First-principles data

At the r²SCAN level, Cu2BeSnSe4 (space group I-4) (at 600 K) shows a lattice contribution to the thermal conductivity parallel to a of 2.8 W/m·K, a lattice contribution to the b-axis thermal conductivity of 2.8 W/m·K and a c-axis lattice thermal conductivity of 2.9 W/m·K.